TaRu2RhAl2 (P4mm)
functional: DFT (PBEsol)
density of states within about 0.4 eV of the Fermi level: 0.444 states/eV per atom

AgInGa2 (P4/mmm), neutral silver on the indium site (Ag_In), 32-atom simulation cell
functional: HISS
density of states within about 0.4 eV of the Fermi level: 0.328 states/eV per atom

Cr5Ir4 (I4/mmm)
functional: mBEEF
density of states within about 0.4 eV of the Fermi level: 1.150 states/eV per atom

Ca2LaAl9 (R-3m), Hf substituting for Ca, 1 in 8
functional: optPBE-vdW
density of states within about 0.4 eV of the Fermi level: 0.455 states/eV per atom